Simulation summary

r2SCAN+SOC run on monoclinic AlIn5As6 (Pm, #6), neutral arsenic-on-indium antisite (AsIn) (site 3 of 5), 24-atom simulation cell, with respect to the elemental phases (remark: doubtful: it includes the strain energy of another functional's geometry) finished: energy of formation = 1.96 eV
HSE06 run on orthorhombic ordered Ga0.5Al0.5P0.25As0.75 (Fmm2, #42), neutral aluminum vacancy (VAl), 40-atom simulation cell, with respect to the elemental phases (remark: doubtful: it includes the strain energy of another functional's geometry) finished: energy of formation = 5.29 eV
r2SCAN+SOC run on ZrTa2Ir9 (P4/mmm), neutral Ir vacancy (site 4 of 4), 24-atom cell, from the pure elements finished: energy of formation = 3.08 eV
r2SCAN run on cubic Cu6MgO8 (Fm-3m, #225), neutral copper vacancy (VCu), 30-atom simulation cell, with respect to the elemental phases finished: energy of formation = 2.85 eV